With r2SCAN+rVV10//rev-vdW-DF2, we obtain for *TiCl4 + *SiH3 → *TiCl3 + *SiH3Cl on the mixed Si/Ti-terminated Ti5Si3(0001) surface (remark: the same calculation in rev-vdW-DF2 missed its lab check; run without spin, with rev-vdW-DF2's change with spin added; the program warned about an electronic state; a much lower path may exist; only an estimate, as no saddle converged; further bonds break past the saddle) a reaction barrier referenced to the separately adsorbed reactants of 3.31 eV. Calculations on the reaction Ru(acac)3* + H* → Ru(acac)2* + Hacac* on Al/Ru-terminated RuAl(110) (Hacac: acetylacetone (enol), acac: acetylacetonate) with rev-vdW-DF2 (remark: this method missed its lab check; the path may rise further; the barrier may be far too high, as the path may not begin at the reactant's lowest pose; only an estimate, as no saddle converged) yield a reaction barrier referenced to the separately adsorbed reactants of 2.18 eV. With RPBE//rev-vdW-DF2, we obtain for the reaction RhF6* + H* → RhF5* + HF* on Si-terminated MnP-type RhSi(011) (axes b < a < c) precovered with 12.6 H per nm² (supercell area of 1.58 nm²) (remark: it may split as it lands; the layer rearranges into a higher form than its reference, and a lower one may exist; only an estimate, as no saddle converged) a reaction barrier referenced to the separately adsorbed reactants of 1.41 eV. With RPBE//rev-vdW-DF2, we obtain for the reaction ZrCpCl3* + SiH3* → ZrCpCl2* + SiH3Cl* on Si-terminated ZrSi2(021) (axes c < a < b) a reaction barrier referenced to the separately adsorbed reactants of 1.31 eV. With r2SCAN+rVV10//rev-vdW-DF2, we obtain for the reaction Ti(N(CH3)2)2Cl2* + Si* → Ti(N(CH3)2)2Cl* + SiCl* on Si-terminated C54-TiSi2(111) precovered with 8.8 Si per nm² (supercell area of 1.82 nm²) (remark: the same calculation in rev-vdW-DF2 missed its lab check on clean surfaces' barriers; the search may have missed a lower arrangement of the layer; the barrier may be too low, as DFT didn't follow the whole path) a reaction barrier referenced to the separately adsorbed reactants of 0.15 eV. Calculations on the reaction Ru(acac)2(CO)2* + H* → Ru(acac)(CO)2* + Hacac* on Ru(10-15) precovered with 8.9 H per nm² (1.69 nm² cell, Hacac: acetylacetone (enol), acac: acetylacetonate) with optB88-vdW//rev-vdW-DF2 (remark: the same calculation in rev-vdW-DF2 missed its lab check on clean surfaces' barriers; DFT didn't follow the whole path) yield a reaction barrier referenced to the separately adsorbed reactants of 1.20 eV. Calculations on the reaction Mo(N(CH3)2)4* + H* → Mo(N(CH3)2)3* + HN(CH3)2* on Si-terminated tetragonal MoSi2(112) with rev-vdW-DF2 (remark: this method missed its lab check; the surface itself rearranges; the barrier may be far too high, as the path may not begin at the reactant's lowest pose; only an estimate, as no saddle converged; further bonds break past the saddle) yield a reaction barrier referenced to the separately adsorbed reactants of 1.69 eV. With rev-vdW-DF2, we obtain for the reaction TiF4* + H* → TiF3* + HF* on Al-terminated γ-TiAl(110) precovered with 8.8 H per nm² (supercell area of 1.37 nm²) (remark: this method missed its lab check on clean surfaces' barriers; a lower path, on which other bonds change too, may exist; only an estimate, as no saddle converged) a reaction barrier referenced to the separately adsorbed reactants of 2.34 eV and a coverage-induced shift of the transition-state energy from its clean-surface value, both relative to the gas phase of 0.05 eV. With optB88-vdW//rev-vdW-DF2, we obtain for the reaction Cu(hfac)(cod)* + O* → Cu(cyclo[CH2CH2CHCHCH2CHCHCH])(hfac)* + OH* on Cu(111) (cod: 1,5-cyclooctadiene, hfac: hexafluoroacetylacetonate) (remark: the same calculation in rev-vdW-DF2 missed its lab check; a lower minimum lies just before the saddle) a reaction barrier referenced to the separately adsorbed reactants of 0.64 eV. Calculations on the reaction Cu(dmap)2* + H* → Cu(dmap)* + Hdmap* on Al-terminated θ-CuAl2(001) precovered with 16.4 H per nm² (1.83 nm² cell, Hdmap: 1-dimethylamino-2-propanol, dmap: 1-dimethylamino-2-propoxide) with r2SCAN+rVV10//rev-vdW-DF2 (remark: the same calculation in rev-vdW-DF2 missed its lab check on clean surfaces' barriers; the surface itself rearranges; a bond is so stretched that an adsorbate may be little more than its pieces; the layer rearranges into a higher form than its reference, and a lower one may exist; an adsorbed state may be short-lived; it may split as it lands; the barrier may be far too high, as the path may not begin at the reactant's lowest pose; may include a further rebuilding of the surface) yield a reaction barrier referenced to the separately adsorbed reactants of 3.60 eV. Calculations on the reaction NH2* + O* → NH* + OH* on Al-terminated D023-ZrAl3(110) with optB88-vdW//rev-vdW-DF2 (remark: the same calculation in rev-vdW-DF2 missed its lab check) yield a reaction barrier referenced to the separately adsorbed reactants of 1.38 eV. Calculations on the reaction MoO2Cl2* + Si* → MoO2Cl* + SiCl* on Si-terminated Mo3Si(110) precovered with 11.8 O per nm² (supercell area of 1.35 nm²) with RPBE//rev-vdW-DF2 (remark: the surface itself rearranges; the layer rearranges into a higher form than its reference, and a lower one may exist; it may split as it lands; the layer has a lower arrangement that the search missed; the barrier may be too high, as the path starts above the reactants' lowest state) yield a reaction barrier referenced to the separately adsorbed reactants of 4.15 eV. Calculations on adsorbed TiF4 reacting with adsorbed Al to give adsorbed TiF3 plus adsorbed AlF on the Al-terminated (110) surface of Al3Ti precovered with 17.1 Al per nm² (supercell area of 1.4 nm²) with RPBE//rev-vdW-DF2 (remark: the surface itself rearranges; the layer rearranges into a higher form than its reference, and a lower one may exist; a structure isn't fully relaxed; the barrier may be too low, as DFT didn't follow the whole path; DFT didn't follow the whole path; the top lies below the separated reactants or products) yield a reaction barrier referenced to the separately adsorbed reactants of -0.15 eV. With r2SCAN+rVV10//rev-vdW-DF2, we obtain for the reaction H2* + Cl* → HCl* + H* on Si-terminated NiSi2(111) precovered with 9.5 Cl per nm² (supercell area of 1.15 nm²) (remark: the same calculation in rev-vdW-DF2 missed its lab check on clean surfaces' barriers; the surface itself rearranges; the barrier may be too high, as the path starts above the reactants' lowest state; the layer rearranges into a higher form than its reference, and a lower one may exist; DFT didn't follow the whole path) a reaction barrier referenced to the separately adsorbed reactants of 1.93 eV and an Ea,rev (from separately adsorbed products) of 2.09 eV. Calculations on the reaction Ni(CH3CH(CH2)CH3)Cl* + H* → NiCl* + CH3CH(CH3)CH3* on Al-terminated Ni2Al3(10-11) with r2SCAN+rVV10//rev-vdW-DF2 (remark: the same calculation in rev-vdW-DF2 missed its lab check; the path may rise further; only an estimate, as no saddle converged) yield a reaction barrier referenced to the separately adsorbed reactants of 1.04 eV. Calculations on the reaction Pt(CH3)3(Cp)* + H* → Pt(CH3)3* + CpH* on Pt(111) with optB88-vdW//rev-vdW-DF2 (remark: the same calculation in rev-vdW-DF2 missed its lab check; only an estimate, as no saddle converged) yield a reaction barrier referenced to the separately adsorbed reactants of 0.70 eV. With rev-vdW-DF2, we obtain for the reaction RhCp(CO)2* + O* → Rh(CO)2* + cyclo[CH(O)CHCHCHCH]* on Rh(100) (remark: this method missed its lab check; an adsorbate's ring lies on the surface, and has nearly left its metal; the path's real top is probably higher; only an estimate, as no saddle converged) a reaction barrier referenced to the separately adsorbed reactants of 1.12 eV. With rev-vdW-DF2, we obtain for the reaction Hf(NH)Br* + H* → Hf(NH)* + HBr* on the Hf/N-terminated HfN(100) surface (remark: this method missed its lab check; freeing the products takes more than this barrier; probably too high; only an estimate, as no saddle converged; a reactant or product has no intact minimum) a reaction barrier referenced to the separately adsorbed reactants of 3.52 eV.